DFT results

With r²SCAN+rVV10, we obtain for a t-Hf0.5Zr0.5O2 (112) slab in vacuum (P42/nmc, 8 cation layers) (indexed on a 3.6 × 3.6 × 5.2 Å cell, Hf and Zr in alternate planes, with 2 × (O replaced by 2 F) on each face per 37 Å² cell) (remark: not checked against measurements) a mid-film cation–anion polar displacement (in-plane magnitude) of 0.059 angstrom and an out-of-plane cation–anion polar displacement magnitude δ_⊥ at the film center of 0.001 angstrom.
With r²SCAN+rVV10, we obtain for a free-standing (101) film of 5 cation layers cut from monoclinic (P21/c) HfO2 (bare) (remark: not checked against measurements) a mid-film cation–anion polar displacement (in-plane magnitude) of 0.023 angstrom and an out-of-plane cation–anion polar displacement magnitude δ_⊥ at the film center of 0.007 angstrom.